First-principles data

According to MACE-MPA-0 (machine-learned potential), the (010) surface of Ni3AgZn4 [Cmmm] (12.0 Å film) has a surface energy of 1.57 J/m². At the SCAN level, HfGeZrTiO8 [I-4] shows a mean electron mass of 2.49 electron masses.